First-principles data

## α-cristobalite SiO₂(101) with a single-silanol density of 4.9 nm⁻², reaction O-SiH2(OH)* + H2O → O-SiH(OH)2* + H2 (co-reactant's ligand exchange; following O-H* + SiH2(NEt2)2 → O-SiH2(NEt2)* + HNEt2 and then O-SiH2(NEt2)* + H2O → O-SiH2(OH)* + HNEt2; the grafted Si is bonded to one O of the surface), 1.63 nm² cell
r²SCAN+rVV10 results
lower bound on the imaginary barrier frequency ω‡: 913 cm⁻¹

## otherwise Cl-covered Si(001)-2×1, reaction Si2Cl6(g) → Si2Cl5* + Cl* (dissociative adsorption) at the two atoms of one dimer (bare Si and bare Si), 2.36 nm² cell
r²SCAN+rVV10 results
remark: so low a frequency is only rough
lower bound on the imaginary barrier frequency ω‡: 109 cm⁻¹